Computed values

According to LAK on r2SCAN geometries, an O atom (bonded to 2 Ga and 1 Zn at 1.83 to 1.88 Å) in InGaZnO4 in the amorphous phase (no defects, quench #2) (remark: such values missed their lab check; a learned potential made the glass) has a ¹⁷O quadrupolar coupling constant C_Q of 4.85 MHz. At the r2SCAN+rVV10 level, the reaction Si-O + HCl → Si-Cl + H-O of one molecule with one Si-O bond in SiO2 glass (molecular precursor state at one 122° Si–O–Si bridge selected for a low transition state, bond to be broken 1.63 Å, 4 O on the attacked Si, 2 Si on the leaving O) (remark: a learned potential made the glass) shows a separation between the Si under attack and the departing O of 1.63 Å, a separation between the Si under attack and the incoming molecule's Cl of 4.09 Å, a Cl(molecule)–H(transferred) distance of 1.29 Å and an O(leaving)–H(transferred) distance of 3.20 Å.